r2SCAN meta-GGA run on Ga2La8Ge (C2/m, #12) finished: NN La–Ge separation = 3.11 Å, NN La–Ga separation = 3.22 Å
r2SCAN meta-GGA run on AuIr3Ca2Ge4 (P-4m2, #115) finished: NN Ir–Ge separation = 2.42 Å, NN Au–Ge separation = 2.56 Å, NN Ca–Ir separation = 3.23 Å
r2SCAN+rVV10 run on LiSbPo2 (C2/c, #15) finished: NN Sb–Po separation = 2.97 Å, NN Li–Po separation = 3.09 Å
r2SCAN meta-GGA run on In8CaLi4 (I4/mmm, #139) finished: NN Li–In separation = 2.88 Å, NN Ca–In separation = 3.33 Å
r2SCAN meta-GGA run on Zn3CuSc6 (P2_1/m, #11) finished: NN Sc–Cu separation = 2.58 Å, NN Sc–Zn separation = 2.74 Å
r2SCAN+U run on PuCrRa2O6 (Fm-3m, #225) finished: NN Cr–O separation = 2.04 Å, NN Pu–O separation = 2.15 Å, NN Ra–O separation = 2.97 Å
r2SCAN+U run on NiAgF3 (Pnma, #62) finished: NN Ni–F separation = 2.01 Å, NN Ag–F separation = 2.41 Å
r2SCAN+rVV10 run on Rb3SBr (Pnma, #62) finished: NN Rb–S separation = 3.13 Å, NN Rb–Br separation = 3.44 Å
r2SCAN meta-GGA run on K2PbB2O6 (R-3m, #166) finished: NN B–O separation = 1.38 Å, NN Pb–O separation = 2.15 Å, NN K–O separation = 2.81 Å
r2SCAN+U run on SrCu(TeO3)2 (C2/c) finished: NN Te–O separation = 1.83 Å, NN Cu–O separation = 1.93 Å, NN Sr–O separation = 2.58 Å
r2SCAN+rVV10 run on Cs2NpBr4Cl2 (C2/m) finished: NN Np–Cl separation = 2.59 Å, NN Np–Br separation = 2.76 Å, NN Cs–Cl separation = 3.72 Å
r2SCAN meta-GGA run on IrRu5Nb4 (P-1, #2) finished: NN Nb–Ru separation = 2.64 Å, NN Nb–Ir separation = 2.67 Å
r2SCAN+rVV10 run on SnSeS (P6_3mc, #186) finished: NN Sn–S separation = 2.60 Å, NN Sn–Se separation = 2.69 Å
r2SCAN+rVV10 run on Mg2LiKBr6 (C2/c, #15) finished: NN Mg–Br separation = 2.47 Å, NN Li–Br separation = 2.49 Å, NN K–Br separation = 3.16 Å
r2SCAN meta-GGA run on Ti2ZrS (Pnma, #62) finished: NN Ti–S separation = 2.49 Å, NN Zr–S separation = 2.65 Å
r2SCAN meta-GGA run on USrRa2O6 (P2_1/c, #14) finished: NN U–O separation = 2.09 Å, NN Sr–O separation = 2.47 Å, NN Ra–O separation = 2.78 Å
r2SCAN+rVV10 run on Bi4Mg2Sr3Li2 (P-3m1, #164) finished: NN Li–Bi separation = 2.79 Å, NN Mg–Bi separation = 2.95 Å, NN Sr–Bi separation = 3.42 Å, NN Li–Sr separation = 3.51 Å
r2SCAN meta-GGA run on Ni19Er3B10 (C2/m, #12) finished: B–B nearest-neighbor distance = 1.80 Å, NN Ni–B separation = 2.02 Å, NN Er–Ni separation = 2.74 Å, NN Er–B separation = 2.75 Å
r2SCAN+U run on ULiCsI6 (P-31c, #163) finished: NN Li–I separation = 3.03 Å, NN U–I separation = 3.03 Å, NN Cs–I separation = 3.87 Å
r2SCAN meta-GGA run on NbSr3N3 (P6_3/m, #176) finished: NN Nb–N separation = 1.94 Å, NN Sr–N separation = 2.58 Å
r2SCAN+rVV10 run on Sr3InO (C2/m) finished: NN Sr–O separation = 2.37 Å, NN Sr–In separation = 3.45 Å
r2SCAN+U run on PuMnNaCl6 (P-31c, #163) finished: NN Mn–Cl separation = 2.55 Å, NN Pu–Cl separation = 2.74 Å, NN Na–Cl separation = 2.86 Å
r2SCAN meta-GGA run on AuIr2Sc4 (R-3m, #166) finished: NN Sc–Ir separation = 2.70 Å, NN Sc–Au separation = 2.86 Å
r2SCAN meta-GGA run on MgHf2Ag (P4mm) finished: NN Mg–Ag separation = 2.84 Å, NN Hf–Ag separation = 3.00 Å, Hf–Hf nearest-neighbor distance = 3.05 Å